{"compound": "Ta3/H-Si(111), with one H on every top Si atom", "system": "putative global minimum, including any reaction with the surface", "method": "r2SCAN+rVV10", "remark": "this method missed its lab check; it reacts with the surface, and a lower structure may well be missing", "binding energy per atom against isolated adatoms (positive if bound) [eV]": 1.31}